Simulation summary

Task: estimate the DFT-r2SCAN result for AlBN2 in No. 160 (-0.8% uniaxial strain parallel to [0001]).
Answer: mean strain normal to the load axis 0.131 %

Task: estimate the DFT (LDA) result for MgBeSi2P4 in I-4.
Answer: enthalpy of formation -0.36 eV atom⁻¹

Q: What does SCAN+rVV10 give for lithium peroxide in No. 131?
A: The enthalpy of formation is -1.30 eV atom⁻¹.
In the lab, Li2O2 (P63/mmc) shows a formation enthalpy of -634.3 kJ/mol (298 K).

Q: What does DFT (LDA) give for In3Co2Ta3 in No. 189?
A: The D(E) averaged from about 0.2 eV below to about 0.2 eV above E_F is 0.847 states/eV per atom, the DOS spin polarization near E_F is -6.89 % and the maximum local spin moment is 0.357 μ_B.